First-principles data

According to HSE06 ΔSCF on r²SCAN+rVV10 geometries, a surface In atom (bonded to 4 O, and to 2 F of the adsorbate; 1.2 Å below the adsorbate-free surface's top heavy atom) beside reacted F2 (split into 2 × F (on In)) on clean (111) facet of bixbyite-structured In2O3 (coverage = 0.56/nm2) (remark: its lab check passed, but had no case like this; its calibration, in a metal, may not carry over; other products may be lower) has an In 3d5/2 core-level binding energy (CLBE, from the surface's pre-adsorption vacuum level, aligned to one measured peak) of 450.11 eV.